Calculated properties

Crystal, Space group, System, Functional, Remark, Result
tetragonal Ni3CoCa2As4, "P-4m2, No. 115", "Co_As^0 (site 1 of 3), relative to the pure elements, supercell of 30 atoms", r2SCAN, doubtful: it includes the strain energy of another functional's geometry, formation energy 0.9 eV
trigonal MoW4Ta, "P-3m1, No. 164", "Ta_W^0 (next to 3 Mo and 5 W), supercell size: 36 atoms", HSEsol, -, average DOS within approximately ±0.4 eV of the Fermi level 0.334 states/eV per atom
ZrSnS2Se2, Cm, "sheet, 2 layers", r2SCAN+D3(BJ), doubtful, electron affinity 6.3 eV
tetragonal ScSi2TaO8, "I-4, No. 82", "V_Si^0 (site 1 of 2), relative to the pure elements, supercell of 48 atoms", r2SCAN, -, formation energy 14.1 eV
Mg2AgGaSe2S2, Fmm2, -, LDA, -, formation energy from the elements -0.9 eV/atom
orthorhombic Al3Ga3PSb5, "Pmm2, No. 25", "V_Al^0 (site 3 of 3), relative to the pure elements, supercell of 24 atoms", r2SCAN, doubtful, formation energy 2.7 eV
BiAsSe3, -, "V_Se^0 (next to 3 Bi) in a sheet, supercell size: 45 atoms", HISS+SOC, doubtful, electron affinity 5.1 eV
tetragonal NbTi2HfN4, "P4mm, No. 99", "Fe_Ti (site 1 of 2), 1 out of 8", r2SCAN, -, average DOS within approximately ±0.4 eV of the Fermi level 0.390 states/eV per atom; spin polarization near E_F -5.88 %; net magnetic moment of the simulation cell (spin only) 3.304 μ_B; largest single-site spin moment (m_max) 3.291 μ_B